{"compound": "solid C4H16B2N2 (SMILES C[N+]1(C)[BH2-][N+](C)(C)[BH2-]1)", "system": "molecular crystal, space group P-1, Z = 1 in the primitive cell", "method": "rev-vdW-DF2", "density ρ [g/cm^3]": 0.995, "lowest zone-center optical phonon frequency [cm⁻¹]": 58}
{"compound": "Hf0.5Zr0.5O2 (polar orthorhombic Pca2₁) doped with Be on 3.12% of the cation sublattice and charge-balanced by vacancies on 1.56% of O sites", "system": "(111) epitaxial film, -2% biaxial strain, alloy modeled by one Zr16Hf15BeO63 SQS", "method": "r2SCAN+rVV10", "density ρ [g/cm^3]": 8.156, "effective polar phonon frequency ω_eff [cm⁻¹]": 315}
{"compound": "t-phase Hf0.5Zr0.5O2 (space group P42/nmc) with 12.5 cation% Y and 6.25 cation% W", "system": "cell and ions relaxed to zero stress, single Hf13Zr13Y4W2O64 SQS cell", "method": "r2SCAN+rVV10", "remark": "the tetragonal cell is distorted, and is tetragonal only on average", "density ρ [g/cm^3]": 7.957, "effective polar phonon frequency ω_eff [cm⁻¹]": 227}
{"compound": "tetragonal niobium trialuminide (Al3Nb)", "space_group": "No. 139", "system": "random distribution of aluminum vacancies, 6.2 point defects per 100 sites of the D0₂₂ lattice, corresponding to 8% of the aluminum sites", "method": "GGA-PBEsol", "density ρ [g/cm^3]": 4.48, "volume change relative to the perfect crystal with the same number of lattice sites (uncertainty at least 0.5 percentage points) [%]": -1.2}
{"compound": "amorphous Ir65B35", "system": "melt-quenched", "method": "GGA-PBEsol", "remark": "a learned potential made the glass", "density (ρ) [g/cm^3]": 17.8}
{"compound": "cubic trimolybdenum silicide (Mo3Si)", "space_group": "No. 223", "system": "random distribution of silicon vacancies, concentration 12% on the silicon sublattice, 3.1 per 100 sites overall", "method": "GGA-PBEsol", "density ρ [g/cm^3]": 9.20, "volume change relative to the perfect crystal with the same number of lattice sites (uncertainty at least 0.5 percentage points) [%]": -1.1}
{"compound": "noncentrosymmetric orthorhombic Pca2₁ polymorph of HfO2", "system": "(111) film, biaxial in-plane strain of -1%", "method": "r2SCAN+rVV10", "density ρ [g/cm^3]": 10.686, "effective polar phonon frequency ω_eff [cm⁻¹]": 320}
{"compound": "cubic scandium trialuminide (Al3Sc)", "space_group": "No. 221", "system": "randomly distributed O interstitials, 2.9 defects per 100 lattice sites", "method": "GGA-PBEsol", "density ρ [g/cm^3]": 3.08, "volume change relative to the perfect crystal with the same number of lattice sites (uncertainty at least 0.5 percentage points) [%]": 1.7}
{"compound": "monoclinic (P21/c) Hf0.5Zr0.5O2 with Ti on 6.25% of the cation sites", "system": "clamped to the polar phase's (111) plane at -1% biaxial strain, in its own lowest orientation, one quasi-random Hf15Zr15Ti2O64 cell", "method": "r2SCAN+rVV10", "remark": "the monoclinic phase is strongly distorted", "density ρ [g/cm^3]": 7.746, "effective polar phonon frequency ω_eff [cm⁻¹]": 306}
{"compound": "polar orthorhombic (Pca21) HfO2 with Sn on 6.25% of the cation sites", "system": "cell and ions relaxed to zero stress, single Hf30Sn2O64 SQS cell", "method": "r2SCAN+rVV10", "density ρ [g/cm^3]": 10.366, "effective polar phonon frequency ω_eff [cm⁻¹]": 310}
{"compound": "hexagonal tantalum mononitride (TaN)", "space_group": "No. 187", "system": "randomly distributed H_N substitutional defects, concentration 12% on the nitrogen sublattice, 5.9 per 100 sites overall", "method": "GGA-PBEsol", "density ρ [g/cm^3]": 15.1, "volume change relative to the perfect crystal with the same number of lattice sites (uncertainty at least 0.5 percentage points) [%]": 0.2}
{"compound": "tetragonal moly disilicide (MoSi2)", "space_group": "No. 139", "system": "randomly distributed B_Si substitutional defects, concentration 9% on the silicon sublattice, 5.8 per 100 sites overall", "method": "GGA-PBEsol", "density ρ [g/cm^3]": 6.37, "volume change relative to the perfect crystal with the same number of lattice sites (uncertainty at least 0.5 percentage points) [%]": -2.4}
{"compound": "solid phase of Ru3(CO)10(NO)2", "system": "molecular crystal, SG P21/c, 4 f.u./primitive cell", "method": "rev-vdW-DF2", "remark": "the crystal wasn't fully relaxed", "density ρ [g/cm^3]": 2.515, "lattice constant along the unique axis [Å]": 25.975}
{"compound": "Hf0.5Zr0.5O2 (polar orthorhombic Pca2₁) doped with Zn on 9.38% of the cation sublattice and charge-balanced by vacancies on 4.69% of O sites", "system": "cell and ions relaxed to zero stress, single Zr15Hf14Zn3O61 SQS cell", "method": "r2SCAN+rVV10", "density ρ [g/cm^3]": 7.856, "effective polar phonon frequency ω_eff [cm⁻¹]": 284}
{"compound": "Ti-substituted wurtzite GaN (cation-site fraction 18.8%) with compensating cation vacancies (cation-site fraction 6.25%)", "system": "cell and ions relaxed to zero stress, single Ga36Ti9N48 SQS cell", "method": "r2SCAN+rVV10", "density ρ [g/cm^3]": 5.443, "effective polar phonon wavenumber perpendicular to c [cm⁻¹]": 550, "c-axis effective polar phonon wavenumber [cm⁻¹]": 499}
{"compound": "t-Hf0.5Zr0.5O2 (space group P42/nmc) with uncompensated vacancies on 3.12% of the O sublattice", "system": "polar-phase (111) in-plane lattice, ε∥ = +2%, this phase in its lowest-energy epitaxial orientation, single quasirandom Hf16Zr16O62 supercell", "method": "r2SCAN+rVV10", "remark": "the tetragonal cell is distorted, and is tetragonal only on average", "density ρ [g/cm^3]": 8.163, "effective polar phonon frequency ω_eff [cm⁻¹]": 237}
{"compound": "Ca-doped m-Hf0.5Zr0.5O2 (P21/c), 3.12 cat% Ca, with 1.56% compensating O vacancies", "system": "polar-phase (111) in-plane lattice, ε∥ = +2%, this phase in its lowest-energy epitaxial orientation, single quasirandom Zr16Hf15CaO63 supercell", "method": "r2SCAN+rVV10", "density ρ [g/cm^3]": 7.977, "effective polar phonon frequency ω_eff [cm⁻¹]": 338}
{"compound": "orthorhombic rhodium monosilicide (RhSi)", "space_group": "No. 62", "system": "randomly distributed Rh_Si substitutional defects, concentration 6% on the silicon sublattice, 3.0 per 100 sites overall", "method": "GGA-PBEsol", "remark": "a cell changed shape, which a film might not allow", "density ρ [g/cm^3]": 8.31, "volume change relative to the perfect crystal with the same number of lattice sites (uncertainty at least 0.5 percentage points) [%]": 0.2}
{"compound": "orthorhombic titanium disilicide (TiSi2)", "space_group": "No. 70", "system": "randomly distributed B_Si substitutional defects, concentration 9% on the silicon sublattice, 6.2 per 100 sites overall", "method": "GGA-PBEsol", "density ρ [g/cm^3]": 4.14, "volume change relative to the perfect crystal with the same number of lattice sites (uncertainty at least 0.5 percentage points) [%]": -2.2}
{"compound": "monoclinic P21/c ZrO2 co-doped with Al (3.12%) and Ta (3.12%) on the cation sublattice", "system": "cell and ions relaxed to zero stress, single Zr30AlTaO64 SQS cell", "method": "r2SCAN+rVV10", "density ρ [g/cm^3]": 5.922, "effective polar phonon frequency ω_eff [cm⁻¹]": 347}
{"compound": "Hf0.5Zr0.5O2 (polar orthorhombic Pca2₁) doped with Ga on 6.25% of the cation sublattice and charge-balanced by vacancies on 1.56% of O sites", "system": "(111) epitaxial film, +1% biaxial strain, alloy modeled by one Hf15Zr15Ga2O63 SQS", "method": "r2SCAN+rVV10", "density ρ [g/cm^3]": 8.003, "effective polar phonon frequency ω_eff [cm⁻¹]": 288}
{"compound": "orthorhombic platinum monosilicide (PtSi)", "space_group": "No. 62", "system": "randomly distributed Si_Pt substitutional defects, concentration 24% on the platinum sublattice, 12.0 per 100 sites overall", "method": "GGA-PBEsol", "remark": "the perfect host distorts too; the lattice partly rebuilt itself on relaxing; a cell changed shape, which a film might not allow; not fully relaxed", "density ρ [g/cm^3]": 9.81, "volume change relative to the perfect crystal with the same number of lattice sites (uncertainty at least 0.5 percentage points) [%]": 3.8}
{"compound": "solid C8H22Cl2N2Si3 (SMILES C[Si](C)(C)N1CCN([Si](C)(C)C)[Si]1(Cl)Cl)", "system": "molecular crystal, space group Pbcn, 4 formula units per primitive cell", "method": "rev-vdW-DF2", "density ρ [g/cm^3]": 1.280, "smallest unit cell dimension [Å]": 6.711, "intermediate lattice parameter [Å]": 13.393, "largest of the lattice parameters a, b and c [Å]": 17.408}
{"compound": "wz-GaN with a cation-site Lu concentration of 8.33%", "system": "cell and ions relaxed to zero stress, single Ga44Lu4N48 SQS cell", "method": "r2SCAN+rVV10", "density ρ [g/cm^3]": 6.569, "effective polar phonon wavenumber perpendicular to c [cm⁻¹]": 544, "c-axis effective polar phonon wavenumber [cm⁻¹]": 510}